The band of the O-H stretch of hydrogen-bonded OH bonded to Hf and Si (one mode per cell) at the reacting site before the step O-HfCl3* + H2O2 → O-HfCl2(OOH)* + HCl (earlier: HfCl4 binds at O-H and loses Cl as HCl) on α-cristobalite SiO₂(101) slab bearing 4.9 single silanols (≡Si-OH) per square nanometer of surface (1.6 nm² cell) was studied in HSE06-D3(BJ), where its bond length averaged over the stretching bonds equals 0.971 angstrom.